Calculated properties

amorphous InGaZnO4 (cooled at 270 K/ps), O atom (bonded to 2 In and 1 Ga; to 3 In and 1 Ga without the defect; 2.99 Å from the defect) at an O vacancy holding one H (charge -1; as H on metal; the missing O was bonded to 2 In and 1 Ga; nearest metals In at 1.8 Å, Ga at 2.1 Å, In at 2.4 Å, In at 3.5 Å and Ga at 3.5 Å) by r²SCAN (remark: not checked against measurements; a learned potential made the glass; it may ionize in a larger cell; metals trap two of the electrons, and in HSE06 such forms are almost never as stable as charge +1; without the cell's charged background, about 0.2 eV higher per unit of positive charge; with the core hole its sign may differ) → initial-state O 1s binding-energy shift (relative to its element's mean in the defect-free film) -0.65 eV, initial-state O 1s binding-energy shift (relative to the same atom without the defect) -0.64 eV